HSE06 hybrid DFT gives LaPt (Cmcm) (remark: not checked against measurements) a total Fermi surface area, summed over both spins of 26.2 Å⁻², a ⟨v_F⟩ of 7.36 ×10⁵ m/s and a density of states at the Fermi level of 0.590 states/(eV atom).